Computed values

compound & symmetry & case & theory & result \\
\hline
trigonal Mo2W3HfN6 & P-3m1 & - & MACE-MPA-0 (machine-learned potential) & E_form -0.43 eV/atom \\
germanium monoselenide (GeSe) & - & 2D slab, uniaxial strain ε_xx = +2.25%, x ∥ shortest lattice vector & DFT (LDA) & energy relative to the unstrained structure 2.676 meV atom⁻¹; uniaxial membrane stress (negative in compression) 0.966 N/m \\
Mo3CrN4 & P-6m2 & P3m1 order with 6% unlike pairs & DFT-PBEsol & E_form -0.60 eV/atom \\
AsP & - & 2D slab & DFT (LDA) & E_form 0.16 eV/atom \\